Calculated properties

| crystal | symmetry | system | theory | remark | defect formation enthalpy ΔHf [eV] |
|---|---|---|---|---|---|
| Sn₃Ge₄SeTe₆ | No. 8 | neutral Ge-site vacancy (site 1 of 4), 42-atom cell, μi = μi(pure element) | HSE06 | doubtful: it includes the strain energy of another functional's geometry | -0.08 |
| La₃Ru₂Zn₉ intermetallic | No. 12 | neutral La self-interstitial, 28-atom cell, μi = μi(pure element) | r2SCAN+rVV10 | - | 1.99 |
| TaIrRh intermetallic | No. 194 | neutral Rh-site vacancy, 36-atom cell, μi = μi(pure element) | PET-OMat-S (machine-learned potential) | - | 1.09 |
| Ti₂Cu₃Al intermetallic | No. 194 | neutral Ti-site vacancy, 36-atom cell, μi = μi(pure element) | PET-OMat-S (machine-learned potential) | - | 2.03 |